Crystal & Symmetry & Case & Method & Remark & Electron affinity [eV] & lab value \\
\hline
Ag2GeO3 & Pmmn & (100) surface, 6.1 Å film & DFT (PBE) & - & 5.10 & - \\
Ge$_{4}$H & - & free-standing 2D crystal & DFT (r2SCAN) & - & 4.10 & - \\
Li$_{2}$CaSiO$_{4}$ (lithium calcium silicate) & I-42m, #121 & (100) face, 12.6 Å film & DFT (PBEsol) & - & 2.99 & - \\
Hf2ZrSe6 & P-31m & sheet, 3 layers & DFT (LDA) & - & 5.42 & - \\
Ga$_{2}$O$_{3}$ (gallia) & R-3, #148 & (11-20) face, 5.1 Å film & DFT (PBE) & - & 5.05 & Ga2O3 (C2/m): electron affinity 4 eV (approximate) \\
1T-tin(IV) selenide & P-3m1, #164 & free-standing 2D crystal, 3 layers & LAK & - & 5.04 & SnSe2 (P-3m1): electron affinity 5.18 eV (n-type) \\
zinc-blende gallium(III) nitride & F-43m, #216 & (110) face, 6.4 Å film & DFT (PBE) & - & 3.93 & GaN (P63mc): electron affinity 4.1 eV (n-type) \\
ordered AgBr$_{0.25}$Cl$_{0.25}$I$_{0.5}$ & I4mm, #107 & free-standing 2D crystal, 2 layers & vdW-DF-C09 & doubtful & 4.98 & - \\